* Ta-Ni-Pt compound TaNi2Pt (I4/mmm, tetragonal), (112) surface plane, without spin polarization: r2SCAN surface energy per unit area 2.25 J/m²
* Ca3CdSe4 (calcium cadmium selenide) (I4/mmm, tetragonal), (100) surface plane: r²SCAN+rVV10 surface energy per unit area 0.53 J/m²
* Fe-Ga compound Fe8Ga (C2/m, monoclinic), (110) surface plane: r2SCAN surface energy per unit area 2.43 J/m²
* Er-Sc-Ni compound ErScNi (Pm, monoclinic), (010) surface plane, without spin polarization: r2SCAN surface energy per unit area 1.30 J/m²
* ScGaO3 (scandium gallium oxide) (C2/m, monoclinic), (100) surface plane: r²SCAN+rVV10 surface energy per unit area 0.86 J/m²
* As4B3Ga (I-42m, tetragonal), (103) surface plane: r²SCAN+rVV10 surface energy per unit area 1.32 J/m²
* Ba2IrTaO6 (barium iridium tantalum oxide) (Fm-3m, cubic), (311) surface plane: r2SCAN surface energy per unit area 1.59 J/m²
* Sn7Nb4O24 (tin niobium oxide) (P2/m, monoclinic), (110) surface plane: r2SCAN (remark: may be polar) surface energy per unit area 1.45 J/m²
* epsilon-Fe2N-type tungsten semicarbide, (21-31) surface plane: r2SCAN surface energy per unit area 2.97 J/m²
* Ba2AcAlO5 (barium actinium aluminum oxide) (I4/mcm, tetragonal), (112) surface plane: r2SCAN (remark: perhaps lowered by a distortion) surface energy per unit area 0.75 J/m²
* cubic indium germanate, (331) surface plane: r2SCAN (remark: may be polar) surface energy per unit area 1.61 J/m²
* cubic boron arsenide (F-43m, cubic), (331) surface plane: r2SCAN (remark: may be polar) surface energy per unit area 1.90 J/m²
* Ag24OS7Br8 (P-1), (011) surface: r2SCAN (remark: perhaps lowered by a distortion) surface energy per unit area 0.23 J/m²
* Yb3IrC4 (ytterbium iridium carbide) (C2/m, monoclinic), (111) surface plane: r²SCAN+rVV10 surface energy per unit area 1.04 J/m²
* CuScS2 (copper scandium sulfide) (C2/m, monoclinic), (101) surface plane: r2SCAN surface energy per unit area 0.38 J/m²
* Ta35MoN18 (tantalum molybdenum nitride) (Cm, monoclinic), (201) surface plane: r2SCAN surface energy per unit area 2.94 J/m²
* Pd7PtIn2Al2 (Pm), (101) surface: r²SCAN+rVV10 surface energy per unit area 1.78 J/m²
* Li7CuGa8Te16 (lithium copper gallium telluride) (P-4, tetragonal), (100) surface plane: r2SCAN surface energy per unit area 0.33 J/m²
* GaSnTaO6 (gallium tin tantalum oxide) (Pbcn, orthorhombic), (010) surface plane: r2SCAN surface energy per unit area 1.20 J/m²
* As4Sb3Tc3 (Im-3m, cubic), (211) surface plane: r²SCAN+rVV10 surface energy per unit area 0.96 J/m²
* CdBe3Te4 (P-43m), (110) surface: r2SCAN surface energy per unit area 0.32 J/m²
* Ti2GeC MAX phase (P63/mmc), (10-10) surface: r2SCAN surface energy per unit area 1.83 J/m²
* HgZnTe2 (I-42d), (101) surface: r2SCAN surface energy per unit area 0.34 J/m²
* Al4GeNiO9 (Cc, monoclinic), (110) surface plane: r²SCAN+U surface energy per unit area 1.83 J/m²
* Ca6HfO32Sc15Th2 (Pm, monoclinic), (100) surface plane: r2SCAN surface energy per unit area 1.18 J/m²
* Al4As13Cs6Ga13Si4 (F-43m, cubic), (111) surface plane: r²SCAN+rVV10 surface energy per unit area 0.60 J/m²
* Ta2Co2GaAs (tantalum cobalt gallium arsenide) (I-42d, tetragonal), (101) surface plane, without spin polarization: r2SCAN surface energy per unit area 2.73 J/m²
* Ta2Ga3As (tantalum gallium arsenide) (Amm2, orthorhombic), (111) surface plane: r2SCAN surface energy per unit area 1.45 J/m²
* TiPd4Zn3 (Im-3m), (111) surface: r2SCAN surface energy per unit area 1.50 J/m²
* YCo2Si2 (I4/mmm), (001) surface, no spin: r2SCAN surface energy per unit area 1.84 J/m²
* Tm-Cu-Al compound Tm2CuAl (P4/mmm, tetragonal), (102) surface plane: r2SCAN surface energy per unit area 1.22 J/m²
* Bi2GeO5 (Cmc2_1, orthorhombic), (310) surface plane: r2SCAN surface energy per unit area 0.72 J/m²